Zn₃Te₂Se [#9], negative charge carriers (e⁻); HSE06+SOC; Seebeck coefficient at 900 K and a carrier concentration of 1e+18 cm⁻³ -378 μV K⁻¹; Seebeck coefficient at 900 K and a carrier concentration of 1e+19 cm⁻³ -194 μV K⁻¹; Seebeck coefficient at 900 K and a carrier concentration of 1e+20 cm⁻³ -97 μV K⁻¹